Calculated properties

With r2SCAN+rVV10, averaged at 300 K, we obtain for Cs3Mn2GeCl9 in R3m a mean hole mass of 9.20 mₑ. With r2SCAN, averaged at 300 K, we obtain for CsBiMo₂O₈ (cesium bismuth double molybdate) in Pccm a mean hole mass of 0.96 mₑ. With r2SCAN, averaged at 300 K, we obtain for langasite-type SnGa₅La₃O₁₄ a mean hole mass of 4.52 mₑ. Calculations on Zn₂TeI₂ in I-4m2 with r2SCAN+rVV10, averaged at 300 K yield a mean hole mass of 0.81 mₑ. With r2SCAN+D4, averaged at 300 K, we obtain for BiS₂ (bismuth disulfide) in C2/m a mean hole mass of 0.404 mₑ. With a calculation of effective masses (r2SCAN on HSE06+D3's structure, without spin-orbit coupling), we obtain for CuYTe₂ in P2/m a mean hole mass of 0.39 mₑ, a density-of-states mass of the electrons of 0.27 mₑ, an electron mass in the lightest direction of 0.18 mₑ, an electron mass in the heaviest direction of 0.42 mₑ, an electrons' distance to the next band at their edge of 0.69 eV and a density-of-states mass of the holes of 0.64 mₑ. In experiments on SnS (Pnma), the hole mass is 0.95 m_e (orthorhombic, density-of-states). With r2SCAN+rVV10, averaged at 300 K, we obtain for α-stannous sulfide a mean hole mass of 0.48 mₑ. With r2SCAN+rVV10, averaged at 300 K, we obtain for Mn3SnTe4 in R-3m a mean hole mass of 0.37 mₑ.